First-principles data

Formula & Symmetry & Functional & Remark & Magnetization M [Bohr magnetons per atom] \\
\hline
Sr$_4$O$_3$ & #194 & r²SCAN & - & 0.0 \\
Ni$_2$N & #123 & r²SCAN & - & 0.0 \\
Ni$_2$MoS$_5$ & #12 & r2SCAN+rVV10 & - & 0.0 \\
Ti$_2$OSe$_2$ & #2 & r2SCAN+rVV10 & - & 0.0 \\
WOI2 & R-3 & r2SCAN+rVV10 & the magnetic order is undecided & 0.1 \\
PbPdSe & #198 & r²SCAN & - & 0.0 \\
Nb$_4$V$_3$Mn$_{11}$ & #123 & GGA-PBEsol & the magnetic order is undecided & 0.0 \\
WFeBi2 & C2/m & r2SCAN+rVV10 & - & 0.0 \\
Cu2Zn3O4 & Pmc21 & r²SCAN & - & 0.0 \\
Sc3Se4 & C2/m & r2SCAN+rVV10 & - & 0.0 \\
Ta3Ni2Ga & P-1 & r²SCAN & - & 0.0 \\
CoRuWTe$_6$ & #2 & r2SCAN+rVV10 & - & 0.0 \\
Zr$_2$Cr$_3$Si$_5$ & #194 & r²SCAN & the magnetic order is undecided & 0.0 \\
Te & #221 & r2SCAN+D4 & - & 0.0 \\
Fe3Co2Al3 & R3m & r²SCAN & - & 0.0 \\
BaRu$_2$O$_5$ & #187 & r²SCAN & the magnetic order is undecided & 0.0 \\